{"compound": "O vacancy plus added NH near the interface between amorphous La2O3 and the amorphous SiO2 beneath it", "system": "0.5 Å into the amorphous La2O3 from interface 1", "method": "r2SCAN", "remark": "one site in one model; not checked against measurements", "binding energy (positive if bound) relative to a free NH radical (charge +1 before and after) [eV]": 4.99, "binding energy (positive if bound) relative to a free NH radical (charge 0 before and after) [eV]": 6.18, "binding energy (positive if bound) relative to a free NH radical (Fermi level at mid-gap of amorphous La2O3) [eV]": 6.18}
{"compound": "clean (0001) face of α-phase Al2O3", "system": "etch step PF3(g) → F (on 1 Al) + PF2 (on 1 Al and 1 O), with the surface's Al-O parted (PF3 breaking its P-F bond), 1.37 nm² cell", "method": "r2SCAN+rVV10", "calculated gap of the thin slab with its surface states (before the step) [eV]": 5.36, "calculated gap of the thin slab with its surface states (at the transition state) [eV]": 4.01, "calculated gap of the thin slab with its surface states (with the products adsorbed) [eV]": 5.16}
{"compound": "beta-Ga2O3", "system": "Fe-Li pair (FeGa–LiGa), charge +1, spin 3, on the Ga site with 4 O at a mean 1.84 Å and the Ga site with 6 O at a mean 2.00 Å, about C1 symmetry, nucleus: O with 3 Ga at 1.85 to 2.01 Å, 5.79 Å from the atom with the most spin", "method": "PBEsol on HSE06 geometries", "remark": "not a gapped ground state in this method", "isotropic ¹⁷O hyperfine coupling a [MHz]": -4.94, "axial ¹⁷O hyperfine coupling b (A∥ = a + 2b) [MHz]": -5.96, "quadrupole coupling eQVzz/h of ¹⁷O [MHz]": 1.75, "net spin on the atom (in its Voronoi cell) [electrons]": 0.220}
{"compound": "P-4m2 phase of Si3Ge with arsenic substituted for 0.521% of its silicon atoms (1.9×10²⁰ dopants per cm³)", "system": "ordered alloy, periodic array of neutral dopants, site beside 2 Si and 2 Ge, at the undoped r2SCAN lattice, site symmetry mm2, no spin-orbit coupling", "method": "LAK on r2SCAN geometries", "remark": "the same calculation in HSE06 missed its lab check; another form is close in energy, and other methods may prefer it", "calculated change in the band gap (undoped host with as many electrons in jellium) [eV]": 0.002}
{"compound": "CuAu-I ordered InGaAs2", "space_group": "P-4m2", "system": "substitutional Ag on the Ga site (AgGa), net spin 0 μB at charge 0 and 1 μB at charge -1", "method": "r2SCAN", "remark": "the spin is unsure", "mass-weighted displacement ΔQ between the charge states (0/-1) [amu^½ Å]": 1.16, "largest displacement of an atom between the charge states (0/-1) [Å]": 0.03}
{"compound": "surface reaction H2O(ads) → OH(ads) + H(ads) on Cp-covered Rh(111) (1.9 Cp nm⁻²)", "system": "1.57 nm² cell", "method": "r2SCAN+rVV10//rev-vdW-DF2", "remark": "not checked against measurements; the slab's lower magnetic state isn't used", "reaction energy (each species adsorbed separately) [eV]": -0.27}
{"compound": "(101) surface of α-cristobalite SiO2 with 4.9 Q³ silanols/nm²", "system": "band of the bend of OH bonded to La (one mode per cell) at the reacting site before the step La-O-H* + HfCl4 → La-O-HfCl3* + HCl (earlier: LaCp3 binds at O-H and loses Cp as CpH, then H2O replaces the grafted group's Cp with OH, releasing CpH (twice)), 1.6 nm² cell", "method": "PBEsol", "remark": "such values missed their lab check in r2SCAN+rVV10; other bonds also changed, which the equation doesn't show; less sure, as it couples to atoms that were held", "harmonic wavenumber [cm-1]": 343}
{"compound": "heavily titanium-doped 3C-SiC (F-43m) with 1.56% silicon-site substitution (7.6×10²⁰ cm⁻³)", "system": "periodic array of neutral dopants, at the undoped r2SCAN lattice, no spin-orbit coupling", "method": "HSE06 on r2SCAN geometries", "remark": "not checked against measurements", "number of free carriers per dopant in the host's bands": 0.00, "calculated band gap of the undoped host [eV]": 2.223, "calculated gap between the doped cell's filled and empty bands (at the sampled k-points) [eV]": 2.270}
{"compound": "interstitial O in amorphous In-Ga-Zn-O with an In:Ga:Zn atomic ratio of 2:1:2", "system": "at a site where it rests at charge 0 as a peroxide ion, with O bonded to Ga at 2.12 Å, In at 2.23 Å, and O bonded to Ga at 1.94 Å, Zn at 1.97 Å", "method": "r2SCAN", "remark": "a learned potential made the glass; not checked against measurements, and a related check on crystals missed; the RPA puts such levels lower in energy; one site in one model", "transition level below conduction band (0/-2) [eV]": 0.83}
{"compound": "reaction Ti(CH3)Cl* → Ti(CH3)* + Cl* on Al-terminated Al3Ti(110) precovered with 5.7 Al(CH3) per nm²", "system": "1.4 nm² cell", "method": "r2SCAN+rVV10//rev-vdW-DF2", "remark": "the same calculation in rev-vdW-DF2 missed its lab check on clean surfaces' barriers; an adsorbed state may be short-lived; the layer has a lower arrangement that the search missed; the barrier may be too high, as the path starts above the reactants' lowest state; the layer rearranges into a higher form than its reference, and a lower one may exist; the search may have missed a lower arrangement of the layer", "reverse activation barrier from the separately adsorbed products [eV]": 0.62}
{"compound": "amorphous In-Ga-Zn oxide (In:Ga:Zn = 1:1:2)", "system": "O atom (bonded to 2 In and 2 Zn; to 2 In and 1 Zn without the defect; 2.75 Å from the defect) at an O vacancy holding two H (charge 0; as two H on metals; the missing O was bonded to 1 In, 1 Ga and 2 Zn; nearest metals In at 2.1 Å, Zn at 2.1 Å, Zn at 2.1 Å, Ga at 2.5 Å and Zn at 3.4 Å)", "method": "r2SCAN", "remark": "such values missed their lab check; a learned potential made the glass", "quadrupole coupling C_Q of ¹⁷O [MHz]": 3.49, "field-gradient asymmetry η": 0.32}
{"compound": "bare GaAs(110)", "system": "F atom (bonded to C; 2.3 Å above the adsorbate-free surface's top heavy atom; one of 3 alike) of intact adsorbed hexafluoroacetylacetone (enol), coverage 0.74 per nm²", "method": "r2SCAN on r2SCAN+rVV10 geometries", "Bader charge of F (ground state) [e]": -0.68, "Bader charge of F (with the core hole, counting its charge) [e]": 0.05, "adsorbate's gain of Bader electrons with the core hole (which overstates the charge transfer)": 0.19, "range of the initial-state F 1s shifts over the like atoms (highest less lowest) [eV]": 0.19}
{"compound": "Al7 Ga1 N8", "space_group": "Cm", "system": "Cr at an interstitial site (Cr(i)), an ordered alloy", "method": "DD-RSH-CAM", "remark": "a lower state may be missing; less sure for a partly filled d or f shell; a charge may not be stable; this method missed its lab check", "transition level above valence band (-1/-2) [eV]": 5.89, "transition level below conduction band (-1/-2) [eV]": 0.10}
{"compound": "bare hexagonal La2O3(0001)", "system": "band of the C-H stretch of CH3 bonded to N (the highest in wavenumber of 3 such; one mode per cell) at the reacting site after the step SiMe3(NMe2) → SiMe3* + NMe2*, 1.2 nm² cell", "method": "r2SCAN+rVV10", "remark": "not checked against measurements; the product may have lower forms", "infrared intensity (per cell, field normal to the surface) [km/mol]": 26}
{"compound": "hydroxylated monoclinic HfO2(-111) with terminal and bridging OH densities of 2.3 and 2.3 nm⁻² respectively", "system": "band of the antisymmetric C-H stretch of CH3 bonded to S (2 modes per cell) at the reacting site after the step OH* + MeSO3H → O3SMe* + H2O, 1.3 nm² cell", "method": "PBEsol", "remark": "the product may have lower forms", "mean length of the stretching bonds [Å]": 1.100}
{"compound": "a single In adatom on Pd(100)", "method": "transition-state theory on PBEsol", "remark": "the same calculation in r2SCAN+rVV10 missed its lab check on barriers", "rate per path of hopping in the easiest direction (25 °C) [s⁻¹]": 21, "rate per path of hopping in the easiest direction (100 °C) [s⁻¹]": 3900, "rate per path of hopping in the easiest direction (250 °C) [s⁻¹]": 1.4e+06, "rate per path of hopping in the easiest direction (400 °C) [s⁻¹]": 3.9e+07}